Computed values

[DD-PBE0 on HSE06 geometries] HfSiO4 (hafnium(IV) silicate) [I4_1/amd], F_O-Al_Si complex, charge -1, spin 1/2, about Cs symmetry, nucleus: O with 1 Si at 1.63 Å and 2 Hf at 2.11 to 2.25 Å, 4.35 Å from the atom with the most spin, mean of 2 alike (remark: this charge is never the stable one; the sign means little, as η is near 1): C_Q(¹⁷O) = -2.83 MHz
[r2SCAN on HSE06 geometries] α-Al2O3 [R-3c], interstitial Ru, charge -1, spin 1/2, about C1 symmetry, nucleus: O with 3 Al at 1.80 to 1.97 Å, 2.77 Å from the atom with the most spin (remark: this charge is never the stable one): C_Q(¹⁷O) = 2.46 MHz, local spin population from Voronoi analysis = 0.070 electrons
[r2SCAN on HSE06 geometries] baddeleyite-type hafnium(IV) oxide, Si_Hf-Al_Hf complex, charge 0, spin 1/2, about C1 symmetry, nucleus: O with 1 Si at 1.66 Å and 2 Hf at 2.19 to 2.71 Å, 2.13 Å from the atom with the most spin (remark: a lower, rearranged state exists): C_Q(¹⁷O) = 5.60 MHz, local spin population from Voronoi analysis = 0.359 electrons
[r2SCAN on HSE06 geometries] wurtzite ZnO [P63mc], Tc on Zn's site, charge +1, spin 2, about Cs symmetry, nucleus: O with 3 Zn at 1.95 to 1.98 Å and 1 Tc at 2.19 Å, 2.19 Å from the atom with the most spin: C_Q(¹⁷O) = -0.88 MHz, local spin population from Voronoi analysis = 0.162 electrons
[r2SCAN on HSE06 geometries] MgO (magnesium monoxide) [Fm-3m], V_Mg-Li_Mg complex, charge -1, spin 1, about C2v symmetry, nucleus: O with 6 Mg at 2.08 to 2.14 Å, 2.93 Å from the atom with the most spin, mean of 4 alike: C_Q(¹⁷O) = -0.57 MHz, local spin population from Voronoi analysis = 0.027 electrons
[r2SCAN on HSE06 geometries] quartz (silicon(IV) oxide) [P3_221], Os_Si defect, charge -1, spin 3/2, about C2 symmetry, nucleus: O with 2 Si at 1.61 Å, 4.44 Å from the atom with the most spin, mean of 2 alike: C_Q(¹⁷O) = -5.24 MHz, local spin population from Voronoi analysis = 0.002 electrons
[r2SCAN on HSE06 geometries] HfZrO4 (hafnium zirconate) [Pc], Y_Zr-C_O complex, polar orthorhombic phase, Hf and Zr in alternate (001) planes, charge +2, spin 1/2, on the O site with 2 Hf and 2 Zr at a mean 2.19 Å, about C1 symmetry, nucleus: O with 1 C at 1.38 Å, 2 Zr at 2.16 to 2.50 Å and 1 Hf at 2.30 Å, 1.38 Å from the atom with the most spin: C_Q(¹⁷O) = -6.63 MHz, local spin population from Voronoi analysis = 0.090 electrons
[r2SCAN on HSE06 geometries] hexagonal La2O3 [P-3m1], N on O's site next to a vacancy of O, charge 0, spin 1/2, on the O site with 6 La at a mean 2.73 Å and the O site with 4 La at a mean 2.39 Å, about Cs symmetry, nucleus: O with 4 La at 2.30 to 2.45 Å, 2.3 Å from the atom with the most spin: C_Q(¹⁷O) = -0.36 MHz, local spin population from Voronoi analysis = 0.006 electrons
[r2SCAN on HSE06 geometries] β-gallium sesquioxide [C2/m], Ge_Ga-Fe_Ga complex, charge 0, spin 2, on the Ga site with 4 O at a mean 1.84 Å and the Ga site with 6 O at a mean 2.00 Å, about C1 symmetry, nucleus: O with 3 Ga at 1.85 to 2.06 Å and 1 Fe at 2.09 Å, 2.09 Å from the atom with the most spin, mean of 2 alike (remark: the sign means little, as η is near 1): C_Q(¹⁷O) = 3.09 MHz
[r2SCAN on HSE06 geometries] monoclinic zirconium(IV) oxide [P2_1/c], H_i-Ta_Zr complex, charge -1, spin 1/2, about C1 symmetry, nucleus: O with 2 Zr at 2.02 to 2.11 Å, 1 Ta at 2.09 Å and 1 H at 2.15 Å, 2.09 Å from the atom with the most spin: C_Q(¹⁷O) = -1.86 MHz, local spin population from Voronoi analysis = 0.032 electrons
[DD-PBE0 on HSE06 geometries] argutite (germanium(IV) oxide), Ni_Ge defect, charge -2, spin 1, about D2h symmetry, nucleus: O with 2 Ge at 1.81 Å and 1 Ni at 1.99 Å, 1.99 Å from the atom with the most spin, mean of 4 alike (remark: the sign means little, as η is near 1): C_Q(¹⁷O) = -7.21 MHz
[PBEsol on HSE06 geometries] ZrSiO4 [I41/amd], Y on Zr's site next to interstitial H, charge -1, spin 1/2, about C1 symmetry, nucleus: O with 1 Si at 1.61 Å and 2 Zr at 2.18 to 2.20 Å, 2.2 Å from the atom with the most spin (remark: this charge is never the stable one; the sign means little, as η is near 1): C_Q(¹⁷O) = -2.39 MHz
[r2SCAN on HSE06 geometries] InGaZnO4 (indium gallium zinc oxide) [P2/m], V_O-V_O complex, Ga and Zn ordered in rows, charge +1, spin 1/2, on the O site with 3 In and 1 Zn at a mean 2.12 Å and the O site with 3 In and 1 Zn at a mean 2.12 Å, about C2h symmetry, nucleus: O with 2 Ga at 1.90 to 1.91 Å and 1 Zn at 1.95 Å, 3.21 Å from the atom with the most spin, mean of 2 alike (remark: this charge is never the stable one): C_Q(¹⁷O) = 5.51 MHz, local spin population from Voronoi analysis = 0.025 electrons
[r2SCAN on HSE06 geometries] rutile TiO2 [P42/mnm], Tc on Ti's site, charge +1, spin 1, about C2 symmetry, nucleus: O with 2 Ti at 1.95 to 1.96 Å and 1 Tc at 1.99 Å, 1.99 Å from the atom with the most spin, mean of 2 alike (remark: the sign means little, as η is near 1): C_Q(¹⁷O) = -2.75 MHz
[r2SCAN on HSE06 geometries] cubic Y2O3 [Ia-3], Ge on Y's site next to Hf on Y's site, charge -1, spin 1/2, on the Y site with 6 O at a mean 2.28 Å and the Y site with 6 O at a mean 2.28 Å, about C1 symmetry, nucleus: O with 3 Y at 2.18 to 2.24 Å, 2.95 Å from the atom with the most spin: C_Q(¹⁷O) = -0.95 MHz, local spin population from Voronoi analysis = 0.023 electrons